Crystal & Symmetry & Case & Functional & Remark & Result \\
\hline
nitrided SiO2 on the polar faces of 4H-SiC & - & Si atom (bonded to 4 O at 1.60 to 1.63 Å; 4.9 Å into the amorphous SiO2 from the interface at the Si face (0001) of 4H-SiC) in a stack & PBEsol ΔSCF on HSE06 geometries & atoms' shifts narrowly missed their lab check; one small model of the interface; the frozen core made Si's shifts 12% too large in test molecules; includes this model's interface dipole & core-level Si 2p binding-energy shift (relative to the mean line inside the 4H-SiC) 2.42 eV; initial-state part of the Si 2p shift (relative to the mean line inside the 4H-SiC) 0.84 eV; final-state (screening) part of the Si 2p shift (relative to the mean line inside the 4H-SiC) 1.58 eV \\
Si(001)–SiO$_{2}$ interface & - & Si atom (bonded to 1 N at 1.82 Å and 3 Si at 2.35 to 2.43 Å; bonded to the added N; 5.0 Å into the Si from the interface) at N on Si's site with added H (charge 0; 3.5 Å into the Si from the interface) in a stack & HSE06 ΔSCF & atoms' shifts narrowly missed their lab check; one small model of the interface; the frozen core made Si's shifts 12% too large in test molecules & core-level Si 2p binding-energy shift (relative to the same atom without the defect) 0.94 eV \\
diamond cubic Si & Fd-3m, No. 227 & interstitial O paired with Zn on a lattice site, charge 0, atom: Si with 1 O at 1.73 Å and 3 Si at 2.33 to 2.48 Å, 1.7 Å from the defect & HSE06 ΔSCF on r²SCAN geometries & such values missed their lab check; one k-point can split like atoms by about 0.3 eV; the frozen core may make Si's shifts 10 to 20% too large & core-level Si 2p binding-energy shift (relative to the perfect crystal) 1.27 eV \\
low quartz (SiO$_{2}$) & - & interstitial H, charge +1, atom: Si with 4 O at 1.58 to 1.76 Å, 2.3 Å from the defect & PBEsol ΔSCF on r²SCAN geometries & such values missed their lab check; the frozen core may make Si's shifts 10 to 20% too large & core-level Si 2p binding-energy shift (relative to the perfect crystal) 1.66 eV \\